First-principles data

[PBEsol] monoclinic As2Ga6P3Sb (Cm, #8), Sn_As (site 2 of 2), 1 of 6 replaced (remark: doubtful): substitution energy = 1.41 eV
[LDA] tetradymite-type Sb2SeTe2 (R-3m, #166), Pb_Sb, 1 of 14 replaced (remark: doubtful: it includes the strain energy of another functional's geometry): substitution energy = -0.21 eV
[mBEEF] orthorhombic AlInN4Sc2 (Cmmm, #65), Ca_Sc, 1 of 8 replaced (remark: doubtful: it includes the strain energy of another functional's geometry): substitution energy = 3.98 eV
[LDA] tetragonal Ag6SbSn (P4/mmm, #123), In_Sn, 1 of 4 replaced (remark: doubtful: it includes the strain energy of another functional's geometry): substitution energy = -0.24 eV
[r2SCAN+D3(BJ)] InGaSTe (P-6m2), As substituting for Te, 1 in 8: substitution energy = 0.74 eV
[HSE06] Al8As5Sb3 (P1), Te substituting for Sb (site 3 of 3), 1 in 6 (remark: doubtful: it includes the strain energy of another functional's geometry): substitution energy = 0.63 eV
[r2SCAN+rVV10] Sn5S8Se2 (P-3m1), As substituting for S (site 3 of 4), 1 in 24: substitution energy = 2.19 eV
[r2SCAN] rhombohedral Ca4ClIN2 (R-3m, #166), As_N, 1 of 8 replaced: substitution energy = 0.49 eV